First-principles data

* wurtzite Al0.67Sc0.33N(0001) film sandwiched between Ti-terminated TiN(111) electrodes under short-circuit conditions, 8 cation planes thick, ordered alloy with zigzag chains of the rarer cation, rock-salt TiN strained to fit the film, single domain, with Mg in place of all the outermost cations at its top interface: RPBE on r²SCAN+rVV10 geometries (remark: not checked against measurements; the electrode is strained by up to 5.6%; an interface reacted) shift in the average of the top and bottom electron barriers on switching the polarization from down to up -0.75 eV, Eup − E_down per unit area 0.55 J m-2
* short-circuited W(110)/Pca2_1-ZrO2(001)/W(110) heterostructure, 8 cation planes thick, bcc W strained to fit the film, abrupt single-domain model, polarization counted from cubic fluorite, with 1/2 O removed and 1/2 N added for each outermost cation at its top interface: LDA on r²SCAN+rVV10 geometries (remark: not checked against measurements) shift in the average of the top and bottom electron barriers on switching the polarization from down to up -0.21 eV, Eup − E_down per unit area -0.04 J m-2
* tetragonal P4mm KNbO3(001) slab between two Ru-terminated RuAl(001) contacts held at the same potential, 16 cation planes thick, ending in NbO2 below and KO above, CsCl-type RuAl strained to fit the film, abrupt single-domain model: RPBE on r²SCAN+rVV10 geometries (remark: not checked against measurements; the electrode is strained by up to 5.8%; sensitive to the k-mesh; carriers spilled into the film in r2SCAN+rVV10, so barriers and fields reflect a pinned band edge, not the interface) shift in the average of the top and bottom electron barriers on switching the polarization from down to up 0.19 eV
* shorted MIM capacitor with a wurtzite Al0.67Sc0.33N(0001) dielectric and Mo(110) electrodes, 8 cation planes thick, ordered alloy with zigzag chains of the rarer cation, bcc Mo strained to fit the film, single domain, with 1/3 O added for each outermost cation at its top interface: RPBE on r²SCAN+rVV10 geometries (remark: not checked against measurements; an interface reacted) shift in the average of the top and bottom electron barriers on switching the polarization from down to up -0.28 eV, Eup − E_down per unit area -0.65 J m-2
* a shorted capacitor of polar (Pca21) Hf0.5Zr0.5O2 (001) between W(110) electrodes, 8 cation planes thick, ordered alloy, bcc W strained to fit the film, abrupt single-domain model, polarization counted from cubic fluorite, with Nb in place of the metal of the electrode's first plane at its top interface: LDA on r²SCAN+rVV10 geometries (remark: not checked against measurements) shift in the average of the top and bottom electron barriers on switching the polarization from down to up -0.23 eV, Eup − E_down per unit area 0.58 J m-2
* ferroelectric orthorhombic (Pca2_1) Hf0.5Zr0.5O2(001) sandwiched between RuAl(110) electrodes under short-circuit conditions, 8 cation planes thick, ordered alloy, CsCl-type RuAl strained to fit the film, abrupt single-domain model, polarization counted from cubic fluorite, with 1 O added for each outermost cation at its top interface: LDA on r²SCAN+rVV10 geometries (remark: not checked against measurements; an electrode reconstructed) shift in the average of the top and bottom electron barriers on switching the polarization from down to up -0.11 eV, Eup − E_down per unit area -0.34 J m-2
* a shorted capacitor of polar (Pca21) Hf0.5Zr0.5O2 (001) between O-ended RuO2(100) electrodes, 8 cation planes thick, ordered alloy, rutile RuO2 strained to fit the film, abrupt single-domain model, polarization counted from cubic fluorite, with 1/2 N added for each outermost cation at its top interface: r²SCAN+rVV10 (remark: not checked against measurements; sensitive to spin) shift in the average of the top and bottom electron barriers on switching the polarization from down to up 0.80 eV
* a shorted capacitor of polar (Pca21) ZrO2 (111) between Ru(0001) electrodes, 6 cation planes thick, hcp Ru strained to fit the film, abrupt single-domain model, polarization counted from cubic fluorite, with 1/2 O removed and 1/2 N added for each outermost cation at its top interface: PBEsol on r²SCAN+rVV10 geometries (remark: not checked against measurements) shift in the average of the top and bottom electron barriers on switching the polarization from down to up -0.16 eV, Eup − E_down per unit area -0.24 J m-2